First-principles data

PBEsol predicts that the (100) face of UCuBi2 (No. 129) (4.5 Å thin film) (remark: not the ground state) has a work function Φ of 4.0 eV. PBEsol gives the (11-20) surface of RuCo2Ag (P3m1) (5.3 Å film) a work function Φ of 4.5 eV. PBEsol predicts that the (111) face of YbPt3 (No. 221) (9.3 Å thin film) has a work function Φ of 4.2 eV. HSEsol gives a (110) film of Nb4W3Mo4 (about 9 Å thick (on the ordered crystal's own axes), with Cr for the outermost W) a work function Φ of 4.2 eV.